DFT results

We ran DFT (PBE) on the (100) surface plane of γ-TiCu in P4/nmm (4.7 Å thick film) and found that its average distance from each atom to its closest neighbor is 2.586 Å, its distance between the top and bottom atomic planes of the slab is 2.981 Å and its minimum interatomic distance is 2.548 Å.